C11H9Cl2N3O4 (P-1) by r2SCAN+rVV10 => C 2p electron count per atom (filled states) 2.4, carbon 2p band centre (filled states only, valence band top at zero) -5.85 eV, H 1s electron count per atom (filled states) 0.6, hydrogen 1s band centre (filled states only, valence band top at zero) -7.29 eV, O 2p electron count per atom (filled states) 4.6, oxygen 2p band centre (filled states only, valence band top at zero) -4.22 eV
AgGa(SeO3)2 (Pnma) by r2SCAN => ΔE(VB1–VB2) 0.00 eV
Ag2NiTi2S6 (P-31m) by r2SCAN => magnitude of the S quadrupole coupling constant 6.02 MHz, highest-frequency S NQR line 3.28 MHz
PbUTe2O8 (P21/c) by HSE06 => calculated minimum vertical gap between the valence and conduction bands 3.51 eV, calculated band gap including spin-orbit coupling 3.27 eV, calculated direct gap Eg,dir with spin-orbit coupling included 3.34 eV
V5Mo7 (C2/m) by r2SCAN => Fermi-level density of states 0.57 per eV per atom
CaSn(SO4)3 (R3c) by r2SCAN shifted to the HSE06 gap => RI (long-wavelength limit) 1.56, high-frequency dielectric constant 2.42, optical constant n at 589 nm 1.57, long-wavelength refractive-index anisotropy 0.000, Δn at 589 nm 0.000, Abbe number 63
RhNi2Ba2 (R-3m) by r2SCAN+rVV10 => unscreened free-electron (Drude) plasma energy 2.73 eV, lowest unscreened intraband plasma energy over electric-field directions 1.76 eV, lowest plasmon energy ħω_pl 6.51 eV, negative of the ratio of the real to the imaginary part of the permittivity at 633 nm 0.03, αs (opaque sample) 49 %, visible light transmission (VLT) through a 10 nm film 37 %
ZnBiO2F (P4mm) by HSE06 => calculated energy band gap 2.60 eV
Y6SbAs2S3 (C2/m) by r2SCAN => EFG Vzz (Sb) 1.84 ×10²¹ V/m², EFG asymmetry (Sb) 0.63, magnitude of the Sb quadrupole coupling constant 24.2 MHz, highest-frequency Sb NQR line 6.81 MHz, EFG Vzz (As) 1.95 ×10²¹ V/m², EFG asymmetry (As) 0.03
Al4PtCa (Cmcm) by r2SCAN => ωp 5.22 eV, square root of the mean-square Fermi velocity 8.24 ×10⁵ m/s, ρ0 × λ 15.7 ×10⁻¹⁶ Ω m², minimum plasma energy ħω_p 3.54 eV, ωp,max 6.20 eV, ρλ product along the best axis 11.4 ×10⁻¹⁶ Ω m²
Ga2Pt3Ca (P6/mmm) by r2SCAN => hyperbolic spectral bandwidth Δ(ħω) 0.00 eV, mean ε2 over 800–2500 nm (interband only, no Drude term) 36
ScLa2K3S6 (C2/m) by r2SCAN+rVV10 => EFG Vzz (La) 7.14 ×10²¹ V/m², EFG asymmetry (La) 0.02, magnitude of the La quadrupole coupling constant 35.6 MHz, highest-frequency La NQR line 7.62 MHz, EFG Vzz (Sc) 0.22 ×10²¹ V/m², EFG asymmetry (Sc) 0.59